First-principles data

1. TaRu (space group Pmma, orthorhombic): r2SCAN unscreened Drude plasma frequency ħω_p 4.13 eV, minimum unscreened ħω_p over polarizations 2.35 eV, position of the lowest plasmon resonance 15.82 eV, percentage of solar radiation absorbed by an opaque slab 42 %, daylight transmittance of a 10 nm film 16 %, energy width ΔE of the hyperbolic window 0.00 eV
2. Mg6Pd5Sn (space group Immm, orthorhombic): r2SCAN unscreened Drude plasma frequency ħω_p 6.18 eV, minimum unscreened ħω_p over polarizations 5.69 eV, position of the lowest plasmon resonance 13.87 eV, localised surface plasmon Q factor (−ε1/ε2) for 633 nm light 1.1, percentage of solar radiation absorbed by an opaque slab 24 %, daylight transmittance of a 10 nm film 35 %
3. Ba2Ag4SbAs3 (space group P-4m2, tetragonal): r2SCAN unscreened Drude plasma frequency ħω_p 3.93 eV, minimum unscreened ħω_p over polarizations 1.36 eV, position of the lowest plasmon resonance 1.80 eV, optical transparency window width ΔE above the plasmon 0.00 eV, percentage of solar radiation absorbed by an opaque slab 52 %, daylight transmittance of a 10 nm film 39 %
4. Co8Zn (space group I4/mmm, tetragonal): r2SCAN unscreened Drude plasma frequency ħω_p 6.29 eV, minimum unscreened ħω_p over polarizations 6.12 eV, position of the lowest plasmon resonance 12.18 eV, localised surface plasmon Q factor (−ε1/ε2) for 633 nm light 0.58, percentage of solar radiation absorbed by an opaque slab 29 %, daylight transmittance of a 10 nm film 23 %
5. Mg4RhPt3 (space group I4/mmm): r2SCAN unscreened Drude plasma frequency ħω_p 5.67 eV, minimum unscreened ħω_p over polarizations 5.50 eV, position of the lowest plasmon resonance 15.74 eV, localised surface plasmon Q factor (−ε1/ε2) for 633 nm light 0.65, percentage of solar radiation absorbed by an opaque slab 31 %, daylight transmittance of a 10 nm film 27 %
6. Fe3Al2Si (space group P-3m1, trigonal): r2SCAN unscreened Drude plasma frequency ħω_p 3.65 eV, percentage of solar radiation absorbed by an opaque slab 48 %, daylight transmittance of a 10 nm film 34 %, average interband ε₂ between 800 and 2500 nm 25
7. V5Mo4Zn (space group P4/mmm, tetragonal): r2SCAN unscreened Drude plasma frequency ħω_p 4.59 eV, minimum unscreened ħω_p over polarizations 2.78 eV, position of the lowest plasmon resonance 11.83 eV, localised surface plasmon Q factor (−ε1/ε2) for 633 nm light 0.09, percentage of solar radiation absorbed by an opaque slab 35 %, daylight transmittance of a 10 nm film 16 %
8. Sc2HfNiIr2Al3 (space group Amm2, orthorhombic): r2SCAN unscreened Drude plasma frequency ħω_p 4.19 eV, minimum unscreened ħω_p over polarizations 2.52 eV, position of the lowest plasmon resonance 16.37 eV, percentage of solar radiation absorbed by an opaque slab 40 %, daylight transmittance of a 10 nm film 22 %, energy width ΔE of the hyperbolic window 0.00 eV
9. LaZn2Ga5 (space group Immm, orthorhombic): r2SCAN unscreened Drude plasma frequency ħω_p 5.53 eV, minimum unscreened ħω_p over polarizations 4.07 eV, position of the lowest plasmon resonance 13.06 eV, localised surface plasmon Q factor (−ε1/ε2) for 633 nm light 0.61, percentage of solar radiation absorbed by an opaque slab 27 %, daylight transmittance of a 10 nm film 13 %
10. ScRhP (space group P21/m, monoclinic): r2SCAN unscreened Drude plasma frequency ħω_p 2.78 eV, minimum unscreened ħω_p over polarizations 1.53 eV, position of the lowest plasmon resonance 19.64 eV, percentage of solar radiation absorbed by an opaque slab 51 %, daylight transmittance of a 10 nm film 23 %, energy width ΔE of the hyperbolic window 0.00 eV
11. Y4Ni2Ag5 (space group P2/m): r2SCAN unscreened Drude plasma frequency ħω_p 3.54 eV, minimum unscreened ħω_p over polarizations 2.81 eV, position of the lowest plasmon resonance 10.79 eV, localised surface plasmon Q factor (−ε1/ε2) for 633 nm light 0.42, percentage of solar radiation absorbed by an opaque slab 38 %, daylight transmittance of a 10 nm film 31 %
12. CrNi2Ir (space group P4/mmm, tetragonal): r2SCAN unscreened Drude plasma frequency ħω_p 5.43 eV, minimum unscreened ħω_p over polarizations 5.21 eV, position of the lowest plasmon resonance 22.23 eV, localised surface plasmon Q factor (−ε1/ε2) for 633 nm light 0.05, percentage of solar radiation absorbed by an opaque slab 31 %, daylight transmittance of a 10 nm film 10 %
13. BaZn2GeSi (space group I4mm, tetragonal): r2SCAN unscreened Drude plasma frequency ħω_p 3.63 eV, minimum unscreened ħω_p over polarizations 2.88 eV, position of the lowest plasmon resonance 12.85 eV, percentage of solar radiation absorbed by an opaque slab 48 %, daylight transmittance of a 10 nm film 20 %, energy width ΔE of the hyperbolic window 0.00 eV
14. La2Cu3ZnAl4 (space group P-4m2, tetragonal): r2SCAN unscreened Drude plasma frequency ħω_p 4.50 eV, minimum unscreened ħω_p over polarizations 3.58 eV, position of the lowest plasmon resonance 13.15 eV, percentage of solar radiation absorbed by an opaque slab 39 %, daylight transmittance of a 10 nm film 27 %, energy width ΔE of the hyperbolic window 0.00 eV
15. BaPd5As2 (space group Immm, orthorhombic): r2SCAN unscreened Drude plasma frequency ħω_p 3.16 eV, minimum unscreened ħω_p over polarizations 2.55 eV, percentage of solar radiation absorbed by an opaque slab 48 %, daylight transmittance of a 10 nm film 33 %, average interband ε₂ between 800 and 2500 nm 25
16. La4Y3ScTe8 (space group R-3m, rhombohedral): r²SCAN+rVV10 unscreened Drude plasma frequency ħω_p 4.66 eV, minimum unscreened ħω_p over polarizations 4.58 eV, position of the lowest plasmon resonance 15.14 eV, localised surface plasmon Q factor (−ε1/ε2) for 633 nm light 0.25, percentage of solar radiation absorbed by an opaque slab 49 %, daylight transmittance of a 10 nm film 75 %
17. MoRu4Al3 (space group P4/mmm): r2SCAN unscreened Drude plasma frequency ħω_p 4.14 eV, minimum unscreened ħω_p over polarizations 3.58 eV, position of the lowest plasmon resonance 23.55 eV, percentage of solar radiation absorbed by an opaque slab 47 %, daylight transmittance of a 10 nm film 15 %, energy width ΔE of the hyperbolic window 0.00 eV
18. LaPd4In3 (space group R-3m, rhombohedral): r2SCAN unscreened Drude plasma frequency ħω_p 5.39 eV, minimum unscreened ħω_p over polarizations 3.92 eV, position of the lowest plasmon resonance 11.55 eV, localised surface plasmon Q factor (−ε1/ε2) for 633 nm light 1.2, percentage of solar radiation absorbed by an opaque slab 32 %, daylight transmittance of a 10 nm film 49 %
19. Fe2CoGe (space group P4/mmm, tetragonal): r2SCAN unscreened Drude plasma frequency ħω_p 6.30 eV, minimum unscreened ħω_p over polarizations 6.23 eV, position of the lowest plasmon resonance 18.42 eV, localised surface plasmon Q factor (−ε1/ε2) for 633 nm light 0.38, percentage of solar radiation absorbed by an opaque slab 36 %, daylight transmittance of a 10 nm film 29 %
20. LaPdAuSn2 (space group I-4m2, tetragonal): r2SCAN unscreened Drude plasma frequency ħω_p 5.24 eV, minimum unscreened ħω_p over polarizations 4.76 eV, position of the lowest plasmon resonance 12.25 eV, percentage of solar radiation absorbed by an opaque slab 45 %, daylight transmittance of a 10 nm film 32 %, energy width ΔE of the hyperbolic window 0.00 eV
21. NiAs-type CrSe: r2SCAN unscreened Drude plasma frequency ħω_p 2.74 eV, minimum unscreened ħω_p over polarizations 2.21 eV, position of the lowest plasmon resonance 2.05 eV, optical transparency window width ΔE above the plasmon 0.00 eV, localised surface plasmon Q factor (−ε1/ε2) for 633 nm light 0.05, percentage of solar radiation absorbed by an opaque slab 54 %
22. K4Y3ThS8 (space group R-3m, rhombohedral): r²SCAN+rVV10 unscreened Drude plasma frequency ħω_p 2.01 eV, minimum unscreened ħω_p over polarizations 1.72 eV, position of the lowest plasmon resonance 0.90 eV, threshold photon energy ħω_ib for interband absorption 1.37 eV, optical transparency window width ΔE above the plasmon 0.47 eV, percentage of solar radiation absorbed by an opaque slab 83 %
23. MgNbMn4 (space group F-43m, cubic): r2SCAN unscreened Drude plasma frequency ħω_p 2.34 eV, position of the lowest plasmon resonance 16.31 eV, localised surface plasmon Q factor (−ε1/ε2) for 633 nm light 0.21, percentage of solar radiation absorbed by an opaque slab 37 %, daylight transmittance of a 10 nm film 18 %, average interband ε₂ between 800 and 2500 nm 53
24. Ca2Pt4Ga3As (space group P-4m2, tetragonal): r2SCAN unscreened Drude plasma frequency ħω_p 3.29 eV, minimum unscreened ħω_p over polarizations 1.79 eV, position of the lowest plasmon resonance 13.42 eV, localised surface plasmon Q factor (−ε1/ε2) for 633 nm light 0.75, percentage of solar radiation absorbed by an opaque slab 35 %, daylight transmittance of a 10 nm film 31 %
25. La2O (space group P4/mmm): r2SCAN unscreened Drude plasma frequency ħω_p 5.30 eV, minimum unscreened ħω_p over polarizations 5.23 eV, position of the lowest plasmon resonance 12.20 eV, localised surface plasmon Q factor (−ε1/ε2) for 633 nm light 1.1, percentage of solar radiation absorbed by an opaque slab 28 %, daylight transmittance of a 10 nm film 35 %
26. ScW (space group P4/nmm, tetragonal): r2SCAN unscreened Drude plasma frequency ħω_p 3.59 eV, minimum unscreened ħω_p over polarizations 2.30 eV, position of the lowest plasmon resonance 13.08 eV, localised surface plasmon Q factor (−ε1/ε2) for 633 nm light 0.01, percentage of solar radiation absorbed by an opaque slab 43 %, daylight transmittance of a 10 nm film 25 %
27. Hf2MnB2 (space group P4/mbm, tetragonal): r2SCAN unscreened Drude plasma frequency ħω_p 3.32 eV, minimum unscreened ħω_p over polarizations 2.44 eV, position of the lowest plasmon resonance 20.57 eV, percentage of solar radiation absorbed by an opaque slab 48 %, daylight transmittance of a 10 nm film 19 %, energy width ΔE of the hyperbolic window 0.00 eV
28. Hf4Ru5Al (space group P4/mmm, tetragonal): r2SCAN unscreened Drude plasma frequency ħω_p 4.19 eV, minimum unscreened ħω_p over polarizations 3.23 eV, position of the lowest plasmon resonance 15.94 eV, percentage of solar radiation absorbed by an opaque slab 49 %, daylight transmittance of a 10 nm film 23 %, energy width ΔE of the hyperbolic window 0.00 eV
29. Nb2VB6 (space group P6/mmm, hexagonal): r2SCAN unscreened Drude plasma frequency ħω_p 6.69 eV, minimum unscreened ħω_p over polarizations 6.14 eV, position of the lowest plasmon resonance 23.63 eV, localised surface plasmon Q factor (−ε1/ε2) for 633 nm light 0.82, percentage of solar radiation absorbed by an opaque slab 29 %, daylight transmittance of a 10 nm film 28 %
30. HfCrGe (space group I4/mmm, tetragonal): r2SCAN unscreened Drude plasma frequency ħω_p 3.39 eV, minimum unscreened ħω_p over polarizations 2.56 eV, position of the lowest plasmon resonance 18.02 eV, percentage of solar radiation absorbed by an opaque slab 47 %, daylight transmittance of a 10 nm film 27 %, energy width ΔE of the hyperbolic window 0.00 eV
31. FeCoIr3 (space group R3m, rhombohedral): r2SCAN unscreened Drude plasma frequency ħω_p 6.29 eV, minimum unscreened ħω_p over polarizations 3.39 eV, localised surface plasmon Q factor (−ε1/ε2) for 633 nm light 0.70, percentage of solar radiation absorbed by an opaque slab 25 %, daylight transmittance of a 10 nm film 14 %, energy width ΔE of the hyperbolic window 0.00 eV
32. Hf4Ir7Ge6 (space group Im-3m, cubic): r2SCAN unscreened Drude plasma frequency ħω_p 2.44 eV, position of the lowest plasmon resonance 21.09 eV, percentage of solar radiation absorbed by an opaque slab 52 %, daylight transmittance of a 10 nm film 20 %, average interband ε₂ between 800 and 2500 nm 8.1